Calculated properties

r2SCAN + SOC gives Na2TiCl6 (R-3) a valence-band spin splitting of 0.00 meV, a valence-band spin-splitting constant of 0.00 eV Å, a spin splitting of the conduction band of 0.00 meV and a CB spin-splitting coefficient α of 0.00 eV Å.
r2SCAN + SOC gives RbNa₂AlF₆ (P2₁/c) a valence-band spin splitting of 0.00 meV, a valence-band spin-splitting constant of 0.00 eV Å, a spin splitting of the conduction band of 0.00 meV and a CB spin-splitting coefficient α of 0.00 eV Å.
r2SCAN + SOC gives AgSnBr3 (P21/m) a valence-band spin splitting of 0.00 meV, a valence-band spin-splitting constant of 0.00 eV Å, a spin splitting of the conduction band of 0.00 meV and a CB spin-splitting coefficient α of 0.00 eV Å.
r2SCAN + SOC predicts that AgPdCl₃ (C2/m) has a valence-band spin splitting of 0.00 meV, a valence-band spin-splitting constant of 0.00 eV Å, a spin splitting of the conduction band of 0.00 meV and a CB spin-splitting coefficient α of 0.00 eV Å.